crystal & case & method & remark & result \\
\hline
hydroxylated anatase TiO2(001), with 4.7 terminal OH per nm² & reaction (O)2Ti(NMe2)2* + H2O → (O)2Ti(NMe2)(OH)* + HNMe2 (co-reactant's ligand exchange; following O-H* + Ti(NMe2)4 → O-Ti(NMe2)3* + HNMe2 and then O-H* + O-Ti(NMe2)3* → (O)2Ti(NMe2)2* + HNMe2; the grafted Ti is bonded to two O of the surface), 1.28 nm² cell & transition-state theory on ωB97M-V//r²SCAN+rVV10 & r2SCAN+rVV10 missed its lab check on barriers; the starting fragment isn't quite the equation's & common logarithm of the barrier-crossing frequency per free site, in s⁻¹, from the gas at 1 Torr and 200 °C 1.1; common logarithm of the barrier-crossing frequency per free site, in s⁻¹, from the gas at 1 Torr and 300 °C 1.0; common logarithm of the barrier-crossing frequency per free site, in s⁻¹, from the gas at 1 Torr and 400 °C 0.9 \\
Si0.5Ge0.5(100) (2×1) reconstruction with one Cl on each atom of the dimers & etch step H(g) → H (on its neighbour Si), with the surface's Si-Si parted (the first reaction of H• near the Si-Si back bond of (*Ge)(*GeCl)(*Si)SiCl), cell area 1.22 nm² & transition-state theory on r²SCAN+rVV10 & this method missed its lab check on barriers; a lower path may exist; another bond may react more easily; one random arrangement of the alloy; semilocal DFT tends to lower or remove radicals' barriers; the saddle may be that of another motion & log10 of the gas-surface reaction rate per open site in s⁻¹ at 1 Torr and 25 °C, gas phase as the initial state 5.7; log10 of the gas-surface reaction rate per open site in s⁻¹ at 1 Torr and 250 °C, gas phase as the initial state 5.5; log10 of the gas-surface reaction rate per open site in s⁻¹ at 1 Torr and 600 °C, gas phase as the initial state 5.4 \\
SiO2(101) surface in the α-cristobalite phase with a silanol number of 4.9 OH/nm² (single silanols) & etch step (*CH2)Si(CH3)3 + H2O(g) → *CH3 + Si(CH3)3(OH)(g) (H2O breaking the last Si-C back bond), in-plane cell area of 1.63 nm² & transition-state theory on HSE06-D3(BJ)//r²SCAN+rVV10 with a ωB97M-V cluster correction & r2SCAN+rVV10 missed its lab check on barriers & log10 of the elementary-step rate per free surface site in s⁻¹ from the gas at p = 1 Torr and T = 25 °C -26.4; log10 of the elementary-step rate per free surface site in s⁻¹ from the gas at p = 1 Torr and T = 250 °C -14.7; log10 of the elementary-step rate per free surface site in s⁻¹ from the gas at p = 1 Torr and T = 600 °C -8.4; log10 of the rate constant in s⁻¹ for reaction from the adsorbed state at 25 °C -24.9; log10 of the rate constant in s⁻¹ for reaction from the adsorbed state at 250 °C -9.3; log10 of the rate constant in s⁻¹ for reaction from the adsorbed state at 600 °C -1.0 \\
Si(001)-2×1 with H termination & reaction GeH3SiH3(g) + H* → SiH3* + GeH4(g) (exchange with a surface group; the molecule's Si atom gives one of its own H atoms to the leaving group, and takes the surface's) at a surface Si atom, simulation cell of area 2.36 nm² & transition-state theory on HSE06-D3(BJ)//r²SCAN+rVV10 & not checked against measurements; a lower path may exist & common logarithm of the reaction rate in s⁻¹ per open site under 1 Torr of reactant gas at 400 °C -9.5; common logarithm of the reaction rate in s⁻¹ per open site under 1 Torr of reactant gas at 600 °C -6.6; common logarithm of the reaction rate in s⁻¹ per open site under 1 Torr of reactant gas at 800 °C -4.8; common logarithm of the reaction rate in s⁻¹ per open site under 1 Torr of reactant gas at 1000 °C -3.6; log10 of the rate constant (s⁻¹) for reaction from the adsorbed state at 400 °C -2.2; log10 of the rate constant (s⁻¹) for reaction from the adsorbed state at 600 °C 1.3 \\
(0001) face of beta-Si3N4 bearing 6.0 fluorine atoms and 6.0 NH groups per square nanometer & etch step (*N)2SiF2 + CH3F(g) → (*N)SiF3 + *N(CH3) (CH3F breaking the Si-N back bond; once the site has reacted with 1 HF; the site also has a dative bond to *NH2), in-plane cell area of 1.50 nm² & transition-state theory on r²SCAN+rVV10 & this method missed its lab check on barriers & log10 of the elementary-step rate per free surface site in s⁻¹ from the gas at p = 1 Torr and T = 25 °C -33.6; log10 of the elementary-step rate per free surface site in s⁻¹ from the gas at p = 1 Torr and T = 250 °C -18.7; log10 of the elementary-step rate per free surface site in s⁻¹ from the gas at p = 1 Torr and T = 600 °C -10.5; log10 of the rate constant in s⁻¹ for reaction from the adsorbed state at 25 °C -28.7; log10 of the rate constant in s⁻¹ for reaction from the adsorbed state at 250 °C -12.1; log10 of the rate constant in s⁻¹ for reaction from the adsorbed state at 600 °C -3.2 \\
bare ZrN(100) & etch step CHF3(g) → CHF2 (on 2 Zr) + F (on 1 Zr) (CHF3 breaking its C-F bond), 1.36 nm² cell & transition-state theory on rev-vdW-DF2//r²SCAN+rVV10 & not checked against measurements; its electronic state is in doubt & log10 of the gas-surface reaction rate per open site in s⁻¹ at 1 Torr and 25 °C, gas phase as the initial state -1.4; log10 of the gas-surface reaction rate per open site in s⁻¹ at 1 Torr and 250 °C, gas phase as the initial state 0.3; log10 of the gas-surface reaction rate per open site in s⁻¹ at 1 Torr and 600 °C, gas phase as the initial state 1.5; log10 of the rate constant (s⁻¹) from the adsorbed state at 25 °C 4.5; log10 of the rate constant (s⁻¹) from the adsorbed state at 250 °C 8.3; log10 of the rate constant (s⁻¹) from the adsorbed state at 600 °C 10.3 \\
slab of Ge(110) whose top-layer atoms are each capped with one F & etch step (*Ge)(*GeF)GeF2 + HF(g) → (*Ge)GeF3 + *GeHF (HF breaking the Ge-Ge chain bond; once the site has reacted with 1 F2), in-plane cell area of 1.36 nm² & transition-state theory on r²SCAN+rVV10 & this method missed its lab check on barriers & log10 of the elementary-step rate per free surface site in s⁻¹ from the gas at p = 1 Torr and T = 25 °C -12.5; log10 of the elementary-step rate per free surface site in s⁻¹ from the gas at p = 1 Torr and T = 250 °C -5.7; log10 of the elementary-step rate per free surface site in s⁻¹ from the gas at p = 1 Torr and T = 600 °C -2.0; log10 of the rate constant in s⁻¹ for reaction from the adsorbed state at 25 °C -9.9; log10 of the rate constant in s⁻¹ for reaction from the adsorbed state at 250 °C -0.1; log10 of the rate constant in s⁻¹ for reaction from the adsorbed state at 600 °C 5.1 \\
bare rutile GeO2(110) & etch step *GeCl2 + HCl(g) → *GeCl2-Cl + H (on 1 O) (HCl splitting its H-Cl bond; once the site has reacted with 2 HCl), 1.07 nm² cell & transition-state theory on HSE06-D3(BJ)//r²SCAN+rVV10 & not checked against measurements; sensitive to the slab's thickness & log10 of the elementary-step rate per free surface site in s⁻¹ from the gas at p = 1 Torr and T = 25 °C -9.9; log10 of the elementary-step rate per free surface site in s⁻¹ from the gas at p = 1 Torr and T = 250 °C -4.7; log10 of the elementary-step rate per free surface site in s⁻¹ from the gas at p = 1 Torr and T = 600 °C -1.8; log10 of the rate constant in s⁻¹ for reaction from the adsorbed state at 25 °C -8.5; log10 of the rate constant in s⁻¹ for reaction from the adsorbed state at 250 °C 0.2; log10 of the rate constant in s⁻¹ for reaction from the adsorbed state at 600 °C 4.8 \\
bare Ag(111) & reaction AlMe3 → AlMe2* + Me* (dissociative adsorption), 1.15 nm² cell & transition-state theory on RPBE//r²SCAN+rVV10 & r2SCAN+rVV10 missed its lab check on barriers & common logarithm of the barrier-crossing frequency per free site, in s⁻¹, from the gas at 1 Torr and 100 °C -14.4; common logarithm of the barrier-crossing frequency per free site, in s⁻¹, from the gas at 1 Torr and 200 °C -11.1; common logarithm of the barrier-crossing frequency per free site, in s⁻¹, from the gas at 1 Torr and 300 °C -9.0; common logarithm of the barrier-crossing frequency per free site, in s⁻¹, from the gas at 1 Torr and 400 °C -7.4 \\
aminated monoclinic HfO2(001), with 3.8 bridging NH2 and 3.8 bridging OH per nm² & reaction N-H* + ZnEt2 → N-ZnEt* + C2H6 (first ligand exchange), simulation cell of area 1.06 nm² & transition-state theory on rev-vdW-DF2//r²SCAN+rVV10 & r2SCAN+rVV10 missed its lab check on barriers & common logarithm of the reaction rate in s⁻¹ per open site under 1 Torr of reactant gas at 100 °C -6.0; common logarithm of the reaction rate in s⁻¹ per open site under 1 Torr of reactant gas at 200 °C -4.5; common logarithm of the reaction rate in s⁻¹ per open site under 1 Torr of reactant gas at 300 °C -3.5; common logarithm of the reaction rate in s⁻¹ per open site under 1 Torr of reactant gas at 400 °C -2.8; log10 of the rate constant (s⁻¹) for reaction from the adsorbed state at 100 °C -3.6; log10 of the rate constant (s⁻¹) for reaction from the adsorbed state at 200 °C 0.1 \\
amorphous Al2O3 (bare surface) & etch step CH3F(g) → CH3 (on 1 O) + F (on 1 Al), with the surface's O-Al and O-Al formed, and O-Al parted (CH3F breaking its C-F bond), in-plane cell area of 1.11 nm² & transition-state theory on r²SCAN+rVV10 & not checked against measurements; one patch of a glass that a learned potential made & log10 of the elementary-step rate per free surface site in s⁻¹ from the gas at p = 1 Torr and T = 250 °C -0.4; log10 of the elementary-step rate per free surface site in s⁻¹ from the gas at p = 1 Torr and T = 600 °C 0.8; log10 of the rate constant in s⁻¹ for reaction from the adsorbed state at 25 °C -6.7; log10 of the rate constant in s⁻¹ for reaction from the adsorbed state at 250 °C 1.5; log10 of the rate constant in s⁻¹ for reaction from the adsorbed state at 600 °C 5.9 \\
clean InP(110) & reaction H2Se(g) → SeH* + H* (dissociative adsorption; SeH goes to the In atom and H to the P atom) at two bonded surface atoms (bare In and bare P), 1.47 nm² cell & transition-state theory on rev-vdW-DF2//r²SCAN+rVV10 & r2SCAN+rVV10 missed its lab check on barriers & common logarithm of the barrier-crossing frequency per free site, in s⁻¹, from the gas at 1 Torr and 400 °C 3.6; common logarithm of the barrier-crossing frequency per free site, in s⁻¹, from the gas at 1 Torr and 550 °C 3.5; common logarithm of the barrier-crossing frequency per free site, in s⁻¹, from the gas at 1 Torr and 700 °C 3.4; log10 of the rate constant in s⁻¹ from the adsorbed state at 400 °C 8.5; log10 of the rate constant in s⁻¹ from the adsorbed state at 550 °C 9.3; log10 of the rate constant in s⁻¹ from the adsorbed state at 700 °C 9.9 \\
H-precovered AlN(0001), reaction site excepted & reaction H2(g) + C2H5* → H* + C2H6(g) (exchange with a surface group; the molecule's H atom bonds to the surface group's C atom, and the rest of the molecule stays on the surface) at a surface Al atom, θ(H) = 3/4, H adsorbed on a neighbouring Al atom, in-plane cell area 1.00 nm² & transition-state theory on RPBE//r²SCAN+rVV10 & not checked against measurements; a higher saddle may lie on the way & common logarithm of the barrier-crossing frequency per free site, in s⁻¹, from the gas at 1 Torr and 1100 °C 1.8; common logarithm of the barrier-crossing frequency per free site, in s⁻¹, from the gas at 1 Torr and 1350 °C 2.2; common logarithm of the barrier-crossing frequency per free site, in s⁻¹, from the gas at 1 Torr and 1600 °C 2.5 \\